Computed values

The hydrogen–carbon complex (H<sub>i</sub>–C<sub>O</sub>) in bixbyite indium(III) oxide [No. 206] (charge 0, spin 1/2, about C1 symmetry, nucleus: In with 5 O at 2.15 to 2.26 Å, 1 C at 2.16 Å and 1 H at 2.41 Å, 2.16 Å from the atom with the most spin) was studied in HSE06 (remark: this charge is never the stable one), where its ¹¹⁵In nuclear quadrupole coupling constant equals -310 MHz, its nuclear quadrupole coupling asymmetry η equals 0.05, its ∫(ρ↑ − ρ↓) dV over the atom's Voronoi cell equals 0.010 electrons, its s-orbital spin population in the atom's PAW sphere equals -0.003 electrons, its net p-electron spin within the atom's projector augmented-wave sphere equals 0.004 electrons and its d-orbital spin population in the atom's PAW sphere equals 0.007 electrons.